DFT results

Crystal & System & Functional & Remark & Defect-to-DW binding energy (positive means attraction) [eV] & Energy difference between the two domains (absolute value) [eV] \\
\hline
Sc on the Zr sublattice at the 180° domain boundary on (010) in polar orthorhombic ZrO$_2$ (Pca2_1, No. 29) & with the tetragonal pattern reversed and the polar layers in register, which is locally Pbca, charge -1, defect at (0, 0, 0) of the non-polar parent's cell, one defect per 54 Å² of wall & LDA on r2SCAN+rVV10 geometries & not checked against measurements; uncorrected for its images' field, which can attract the wall & 0.014 & 0.001 \\
Ce on the Zr sublattice at the 180° domain boundary on (010) in polar orthorhombic ZrO$_2$ (Pca2_1, No. 29) & with the tetragonal pattern reversed and the polar layers in register, which is locally Pbca, charge 0, defect at (0, 0, 0) of the non-polar parent's cell, one defect per 54 Å² of wall & HSE06 on r2SCAN+rVV10 geometries & not checked against measurements & 0.013 & 0.000 \\